{"compound": "Au2In3Al", "space_group": "P-4m2", "method": "r²SCAN", "remark": "metallic, and in good metals electrons carry most of the heat", "bulk-to-shear modulus ratio": 2.99, "compressional wave velocity [km/s]": 3.49, "shear-wave speed c_s [km/s]": 1.68, "average speed of sound [km/s]": 1.89, "Debye characteristic temperature [K]": 200, "κ_L,min [W/m·K]": 0.48}
{"compound": "SrAg5Al7", "space_group": "Imm2", "method": "r²SCAN", "remark": "metallic, and in good metals electrons carry most of the heat", "bulk-to-shear modulus ratio": 1.67, "compressional wave velocity [km/s]": 5.21, "shear-wave speed c_s [km/s]": 3.01, "average speed of sound [km/s]": 3.34, "Debye characteristic temperature [K]": 379, "κ_L,min [W/m·K]": 0.91}
{"compound": "fcc krypton", "space_group": "Fm-3m, cubic", "experiment": "Debye temperature = 72 K (fcc)", "method": "r²SCAN+rVV10", "bulk-to-shear modulus ratio": 1.66, "compressional wave velocity [km/s]": 1.57, "shear-wave speed c_s [km/s]": 0.91, "average speed of sound [km/s]": 1.01, "Debye characteristic temperature [K]": 86, "κ_L,min [W/m·K]": 0.15}
{"compound": "Rh2ZnGa", "space_group": "Fm-3m, cubic", "method": "r²SCAN", "remark": "metallic, and in good metals electrons carry most of the heat", "bulk-to-shear modulus ratio": 2.18, "compressional wave velocity [km/s]": 5.64, "shear-wave speed c_s [km/s]": 3.01, "average speed of sound [km/s]": 3.36, "Debye characteristic temperature [K]": 422, "κ_L,min [W/m·K]": 1.2}